RuFe (Cmmm), at 16 GPa by PBE → cell length a 2.793 angstrom, b 4.270 angstrom, lattice constant c 4.147 angstrom, density 10.54 g cm⁻³, average nearest-neighbour interatomic distance 2.500 angstrom, minimum first-shell distance around Fe 2.500 angstrom
GaAsP2, sheet, +0.75% uniaxial strain along a shortest lattice vector by PBE → cell length a 3.722 angstrom, b 21.28 angstrom, average nearest-neighbour interatomic distance 2.347 angstrom, thickness excluding van der Waals radii 5.229 angstrom, minimum first-shell distance around P 2.305 angstrom, distance from phosphorus to the furthest atom in its first coordination sphere 2.444 angstrom
ReTiMo2Te8 (Pmm2, no. 25) by rVV10 → cell length a 3.658 angstrom, b 13.89 angstrom, lattice constant c 6.328 angstrom, density 7.472 g cm⁻³, average nearest-neighbour interatomic distance 2.760 angstrom, minimum first-shell distance around Re 2.738 angstrom
MgHgSe2 (R3m) by PBE → cell length a 4.352 angstrom, lattice constant c 21.06 angstrom, density 5.521 g cm⁻³, average nearest-neighbour interatomic distance 2.631 angstrom, minimum first-shell distance around Se 2.608 angstrom, distance from selenium to the furthest atom in its first coordination sphere 2.708 angstrom